First-principles data

4H-carborundum (P63mc, no. 186), Ga at the Si position (Ga_Si), lowest-energy configuration for each charge state | DD-r2SCAN (remark: not checked against measurements) | charge-state transition level (0/1-) referenced to the VBM: 0.45 eV | shift per unit pressure of the (0/-1) defect level measured from the valence band edge, ET − EV: 1 meV/GPa | pressure coefficient of the energy separation from the (0/-1) level up to the CBM: 2 meV/GPa [experiment: SiC (4H, P63mc): defect level above the valence band = 0.27 eV (for Ga, acceptor)]